Formula & System & Method & Remark & Modulus of the in-plane polar displacement u$_{IP}$ (cations relative to anions, slab centre) [Å] & Magnitude of the cation off-centring relative to the anions, perpendicular to the surface, at the centre of the film [Å] \\
\hline
slab model of the tetragonal Hf$_{0.5}$Zr$_{0.5}$O$_2$ (110) surface (P42/nmc, free-standing, 12 cation layers) & indexed on a 3.6 × 3.6 × 5.2 Å cell, Hf and Zr in alternate planes, bare & r²SCAN+rVV10 & not checked against measurements; it may have no barrier to the lower form; only metastable & 0.031 & 0.002 \\
M-phase (P21/c) ZrO$_2$ ($\bar{1}$01) film with 8 layers of metal ions and vacuum on both sides & at +1.5% biaxial strain, bare & r²SCAN+rVV10 & not checked against measurements & 0.041 & 0.000 \\
free-standing HfO$_2$ slab (parent phase: antipolar orthorhombic Pbca, orientation: (100), cation layers: 4) & indexed on a 10.0 × 5.2 × 5.0 Å cell, bare & r²SCAN+rVV10 & not checked against measurements; it may have no barrier to the lower form; only metastable & 0.024 & 0.000 \\